| crystal | symmetry | case | theory | remark | γ$_{surf}$ [J/m^2] | measured |
|---|---|---|---|---|---|---|
| CuPt-ordered AlInP$_2$ (11$\bar{2}$0) surface | R3m, rhombohedral | 8.1 Å thick film | r²SCAN+SOC | doubtful: it includes the strain energy of another functional's geometry | 0.8 | - |
| WCoP (100) surface | Pnma, orthorhombic | 11.6 Å thick film | rev-vdW-DF2 | doubtful: it includes the strain energy of another functional's geometry | 3.2 | - |
| sphalerite ZnSe (110) surface | - | 10.0 Å thick film | SCAN | doubtful: it includes the strain energy of another functional's geometry | 0.4 | surface energy 0.6 J/m² ((110) face, fracture energy, fracture experiments) |
| B2 MoW (110) surface | Pm$\bar{3}$m, cubic | 4.4 Å thick film | DFT (PBEsol) | - | 3.2 | - |
| TaNi2 | I4/mmm | (110) surface, 4.5 Å film | MACE-MPA-0 (machine-learned potential) | - | 1.9 | - |
| InScO$_3$ (11$\bar{2}$0) surface | R3c, rhombohedral | 8.0 Å thick film | SCAN | doubtful: it includes the strain energy of another functional's geometry | 1.5 | - |
| SnO$_2$ (100) surface | P4$_2$/nmc, tetragonal | 7.2 Å thick film | rigid-ion Morse (force field) | - | 1.8 | - |
| gamma-P$_3$N$_5$ (100) surface | - | 3.9 Å thick film | MACE-MPA-0+D3(BJ) (machine-learned potential) | - | 2.4 | - |
| Al$_2$GaInO$_6$ (10$\bar{1}$0) surface | P$\bar{3}$m1, trigonal | 8.2 Å thick film | DFT (PBEsol) | - | 1.1 | - |
| B4 ZnO (10$\bar{1}$0) surface | - | 8.5 Å thick film | DFT (PBE) | - | 0.8 | - |
| NbTaCP (11$\bar{2}$0) surface | P$\bar{6}$m2, hexagonal | 6.1 Å thick film | SevenNet-l3i5 (machine-learned potential) | doubtful: the cells may differ in a second way, such as a distortion that only some of them made, so their differences needn't come from the stated change | 0.7 | - |
| In2Al3As5 | R3m | (11-20) surface, 4.1 Å film | PET-OMAD-S (machine-learned potential) | - | 0.6 | - |
| TiSi (100) surface | Cmmm, orthorhombic | 10.8 Å thick film | DFT-LDA | doubtful: it includes the strain energy of another functional's geometry | 1.9 | - |
| NiPd (11$\bar{2}$0) surface | P$\bar{6}$m2, hexagonal | 4.1 Å thick film | PET-OMat-S (machine-learned potential) | - | 1.7 | - |
| Mg$_3$HgS$_3$Se (11$\bar{2}$0) surface | P3m1, trigonal | 4.1 Å thick film | PET-OMAD-S (machine-learned potential) | - | 0.3 | - |
| TiGeSi (110) surface | F222, orthorhombic | 6.4 Å thick film | DFT (PBE) | - | 1.5 | - |
| GeSb$_2$Te$_4$ (10$\bar{1}$1) surface | R$\bar{3}$m, rhombohedral | 7.3 Å thick film | WC | doubtful: it includes the strain energy of another functional's geometry | 0.4 | - |
| GeSi$_2$C$_2$Sn (100) surface | Imm2, orthorhombic | 4.7 Å thick film | DFT (r2SCAN) | - | 1.7 | - |
| AlGaN$_2$ (11$\bar{2}$0) surface | P3m1, trigonal | 7.9 Å thick film | SevenNet-l3i5 (machine-learned potential) | - | 1.9 | - |
| zinc-blende BP (110) surface | F$\bar{4}$3m, cubic | 11.2 Å thick film | DFT (PBE) | doubtful: it includes the strain energy of another functional's geometry | 2.0 | - |
| Ga$_3$PAsSb (010) surface | Cm, monoclinic | 6.2 Å thick film | r²SCAN+D3(BJ) | doubtful: it includes the strain energy of another functional's geometry | 0.8 | - |
| Ta2O5 | Pmmn | (010) surface, 13.0 Å film | DFT (PBEsol) | - | 0.8 | - |
| B2 MgAg | Pm-3m | (110) surface, 9.3 Å film | DFT (PBEsol) | - | 1.0 | - |
| Ru3Ga | P63/mmc | (0001) surface, 8.6 Å film | PET-OMAD-S (machine-learned potential) | - | 2.0 | - |
| Sc$_2$YN$_3$ (10$\bar{1}$0) surface | P$\bar{3}$m1, trigonal | 5.6 Å thick film | DFT (PBEsol) | - | 3.1 | - |
| D1a Ni$_4$W (001) surface | - | 7.1 Å thick film | DFT (PBEsol) | doubtful: it includes the strain energy of another functional's geometry | 3.1 | - |
| ε-FeSi (001) surface | - | 11.1 Å thick film | DFT (PBEsol) | doubtful | 2.6 | - |
| GaAlP2 | P3m1 | (11-20) surface, 7.7 Å film | DFT (PBEsol) | - | 0.8 | - |
| BiScLi$_2$S$_4$ (010) surface | C2/m, monoclinic | 7.6 Å thick film | DFT (PBEsol) | - | 0.6 | - |
| MnP-type PdGe (100) surface | Pnma, orthorhombic | 11.7 Å thick film | DFT (PBE) | - | 1.3 | - |
| A-type Gd$_2$O$_3$ (0001) surface | - | 5.8 Å thick film | PET-OMat-S (machine-learned potential) | - | 0.7 | - |
| AlIn$_2$N$_3$ (010) surface | Imm2, orthorhombic | 10.2 Å thick film | PET-OMat-S (machine-learned potential) | - | 1.5 | - |